We ran r²SCAN on a neutral Co vacancy in Fe2CoSnN [P4/mmm] (30-atom cell) and found that its DOS near E$_F$ (about ±0.4 eV) is 0.622 states/eV per atom, its spin polarization near the Fermi level is -34.55 %, its M$_{tot}$ per cell is 29.9 Bohr magnetons and its largest atomic spin magnetic moment is 2.317 Bohr magnetons.

When Ga3B2NP4 [R3m] is calculated with HISS+SOC, the calculated band-gap energy is 0.80 eV.